Simulation summary

## bare Mo(110) vs. amorphous Si3N4 (4.3 nm⁻² NH2, 4.3 nm⁻² NH), initial uptake of MoOF4 with no inhibitor, precursor pressure of 10 Pa
transition-state theory on rev-vdW-DF2//r2SCAN+rVV10 (no better than guessing on published processes) results
remark: this method missed its lab check on sticking probabilities; first steps on ideal surfaces, not a film's selectivity; one patch of a glass that a learned potential made; the slab has a lower form; this approach missed its lab check on selectivity; uptake on Mo(110) may be too high
log10[uptake rate on Mo(110) / uptake rate on Si3N4] at 250 °C: 0.0
log10[uptake rate on Mo(110) / uptake rate on Si3N4] at 400 °C: 0.1
log10[uptake rate on Mo(110) / uptake rate on Si3N4] at 550 °C: 0.2